## trigonal TiVS2 (P-31m)
PET-OMat-S (machine-learned potential) results
bulk modulus: 130 GPa

## Ca2V2O7 (C2/m)
DFT (PBEsol) results
bulk modulus: 77 GPa

## orthorhombic MoCo2Ni (Fmmm)
DFT (r2SCAN) results
bulk modulus: 276 GPa

## tetragonal MgCu2GeTe4 (I-42m)
DFT (PBEsol) results
bulk modulus: 52 GPa

## orthorhombic Mg5Pt6In (Immm)
SevenNet-l3i5 (machine-learned potential) results
bulk modulus: 136 GPa

## orthorhombic Zr3AlN (Cmcm)
PET-OMAD-S (machine-learned potential) results
bulk modulus: 124 GPa

## tetragonal Ti2VSn (P4/mmm)
DFT (PBEsol) results
bulk modulus: 135 GPa

## orthorhombic In2SnTeO8 (Cmmm)
MACE-MPA-0 (machine-learned potential) results
bulk modulus: 149 GPa

## hexagonal SrPtZn (P-62m)
PET-OMat-S (machine-learned potential) results
bulk modulus: 59 GPa

## orthorhombic Co5Ag3 (Cmmm)
DFT (PBEsol) results
bulk modulus: 178 GPa

## Ti2CuAl3 (P63/mmc)
SevenNet-0 (machine-learned potential) results
bulk modulus: 122 GPa

## tetragonal Ta4Rh5 (I4/mmm)
PET-OMat-S (machine-learned potential) results
remark: doubtful: the cell is unstable against strain in DFT
bulk modulus: 230 GPa

## tetragonal Au2AsPO8 (P-4)
vdW-DF3-opt2 results
bulk modulus: 60 GPa

## SrAu2ZnGa (I-4m2)
DFT (PBEsol) results
bulk modulus: 77 GPa

## CdHgZn3Se5 (Imm2)
SevenNet-l3i5 (machine-learned potential) results
bulk modulus: 50 GPa

## tetragonal Pd2Ag2Al (I4/mmm)
DFT (PBEsol) results
bulk modulus: 148 GPa

## monoclinic Hg2InSe (C2/m)
PET-MAD-S 1.6+D3(BJ) (machine-learned potential) results
bulk modulus: 22 GPa

## triclinic Bi2IBr5 (P1)
rVV10 results
bulk modulus: 13 GPa

## orthorhombic CdHg2S3 (Cmc2_1)
Stillinger-Weber (force field) results
bulk modulus: 66 GPa

## tetragonal ZrScCo4Al2 (P4/mmm)
DFT (r2SCAN) results
bulk modulus: 144 GPa

## monoclinic V8Mo3 (C2/m)
PET-MAD-S 1.6 (machine-learned potential) results
bulk modulus: 165 GPa

## triclinic ScMg2Cu2 (P-1)
DFT (r2SCAN) results
remark: doubtful: a reported test of magnetic order or of stability may not show what is said of it
bulk modulus: 68 GPa

## rhombohedral KTlCl2 (R3m)
DFT (PBEsol) results
bulk modulus: 20 GPa

## Ag2HgGeS2Se2 (Fmm2)
PET-MAD-S 1.6 (machine-learned potential) results
bulk modulus: 51 GPa

## Pt6Ni5P (Immm)
MACE-MPA-0 (machine-learned potential) results
bulk modulus: 212 GPa

## orthorhombic AgCu (Cmmm)
PET-MAD-S 1.6 (machine-learned potential) results
bulk modulus: 107 GPa

## tetragonal CsRbSe (P4/nmm)
SevenNet-0 (machine-learned potential) results
bulk modulus: 13 GPa

## cubic ScAuAgGa (F-43m)
PET-OMAD-S (machine-learned potential) results
bulk modulus: 105 GPa

## Al2Se2S3 (C2/m)
rev-vdW-DF2 results
bulk modulus: 24 GPa

## hexagonal K3AgF4 (P6_3/mmc)
PET-MAD-S 1.6 (machine-learned potential) results
bulk modulus: 41 GPa

## monoclinic Sc5HfN6 (C2/m)
PET-OMat-S (machine-learned potential) results
bulk modulus: 207 GPa

## hexagonal HfCo6Si6 (P6/mmm)
DFT (PBEsol) results
bulk modulus: 223 GPa